compound, space group, theory, result
orthorhombic Sr3Pd2Ga9, "Immm, No. 71", r²SCAN, density of states at the Fermi level 0.35 per eV per atom
monoclinic BiHgN, "C2/m, No. 12", r2SCAN+rVV10, ⟨q_Bader⟩(Bi) 0.15 e; ⟨q_Bader⟩(Hg) -0.11 e; ⟨q_Bader⟩(N) -0.05 e
tetragonal Cs4Au2Te, "I-42d, No. 122", r²SCAN, d_NN(Cs–Au) 3.72 angstrom; d_NN(Cs–Te) 3.73 angstrom
Sc5InGa4, P4/mmm, r²SCAN, elastic stiffness C11 99.4 GPa; elastic stiffness C12 70.8 GPa; elastic stiffness C13 72.3 GPa; elastic stiffness C33 90.4 GPa; elastic stiffness C44 67.8 GPa; elastic stiffness C66 68.4 GPa